Calculated properties

When a (11-20) slab of SrIrZn2 [R-3m] (4.3 Å thick film) is calculated with r²SCAN, the surface energy per unit area is 0.94 J/m².
We ran MACE-MPA-0 (machine-learned potential) on a (11-20) slab of BaPdP [P63/mmc] (6.2 Å thick film) and found that its surface energy per unit area is 0.81 J/m².
We ran GGA-PBEsol on a (001) slab of HfTiN2 [I41/amd] (6.5 Å thick film) and found that its surface energy per unit area is 1.59 J/m².
We ran LDA on the (11-20) surface of CsRbPtC2 [P3m1] (8.2 Å film) (remark: doubtful: it includes the strain energy of another functional's geometry) and found that its surface energy per unit area is 0.38 J/m².
We ran r2SCAN+SOC on a (010) slab of CaPtGa2 [Cmcm] (15.1 Å thick film) and found that its surface energy per unit area is 0.91 J/m².
We ran r2SCAN+SOC on a (10-10) slab of Sc4RhAu2Ag [R-3m] (5.4 Å thick film) (remark: doubtful: it includes the strain energy of another functional's geometry) and found that its surface energy per unit area is 1.37 J/m².
We ran r²SCAN on a (101) slab of Fe2Pt2Ni3 [I4/mmm] (7.8 Å thick film) (remark: doubtful: it includes the strain energy of another functional's geometry) and found that its surface energy per unit area is 2.22 J/m².
When a (010) slab of YWO4 [C2/c] (16.4 Å thick film) is calculated with GGA-PBEsol, the surface energy per unit area is 0.82 J/m².
When a (001) slab of La4Zn2O [I4/mmm] (7.3 Å thick film) is calculated with HSE12 (remark: doubtful: it includes the strain energy of another functional's geometry), the surface energy per unit area is 0.70 J/m².
When a (100) slab of BaZnBiSb [I4/mmm] (4.5 Å thick film) is calculated with HSE (remark: doubtful: it includes the strain energy of another functional's geometry), the surface energy per unit area is 0.42 J/m².
We ran PET-MAD-S 1.6 (machine-learned potential) on a (001) slab of magnesium tetraboride [Pnma] (14.8 Å thick film) and found that its surface energy per unit area is 2.29 J/m².
We ran TM on a (001) slab of IrAsTe [P21/c] (15.5 Å thick film) (remark: doubtful: it includes the strain energy of another functional's geometry) and found that its surface energy per unit area is 1.10 J/m².
When a (11-20) slab of Mg2SeTe [R3m] (15.3 Å thick film) is calculated with HSE, the surface energy per unit area is 0.36 J/m².
We ran HSE on a (100) slab of TaW4 [I4/m] (17.8 Å thick film) (remark: doubtful: it includes the strain energy of another functional's geometry) and found that its surface energy per unit area is 4.03 J/m².
When a (110) slab of Ta4GaB [P4/mcc] (8.5 Å thick film) is calculated with HSE (remark: doubtful: it includes the strain energy of another functional's geometry), the surface energy per unit area is 3.05 J/m².
We ran GGA-PBEsol on a (111) slab of Sc6Sn2O [Fm-3m] (5.1 Å thick film) and found that its surface energy per unit area is 1.28 J/m².
When the (110) surface of Sc5PtAu4 [P4/mmm] (7.1 Å film) is calculated with PET-OMat-S (machine-learned potential), the surface energy per unit area is 1.06 J/m².
When a (100) slab of FeNi4Al [C2/m] (7.6 Å thick film) is calculated with GGA-PBEsol, the surface energy per unit area is 2.63 J/m².
We ran LDA on a (110) slab of Ni4CuAl3 [P4/mmm] (6.1 Å thick film) (remark: doubtful: it includes the strain energy of another functional's geometry) and found that its surface energy per unit area is 2.03 J/m².
When a (110) slab of ZrRh5In4 [P4/mmm] (9.2 Å thick film) is calculated with GGA-PBEsol, the surface energy per unit area is 1.29 J/m².
When the (110) surface of InAu2Sb [P4/mmm] (8.4 Å film) is calculated with rev-vdW-DF2 (remark: doubtful: it includes the strain energy of another functional's geometry), the surface energy per unit area is 0.52 J/m².
We ran HISS on the (100) surface of ZrTiSn [I4/mmm] (7.9 Å film) (remark: doubtful: it includes the strain energy of another functional's geometry) and found that its surface energy per unit area is 1.95 J/m².
When a (100) slab of LaIr2Ge2 [P4/nmm] (8.5 Å thick film) is calculated with r²SCAN, the surface energy per unit area is 1.37 J/m².
We ran r²SCAN on a (110) slab of potassium peroxide [Cmce] (9.6 Å thick film) and found that its surface energy per unit area is 0.41 J/m².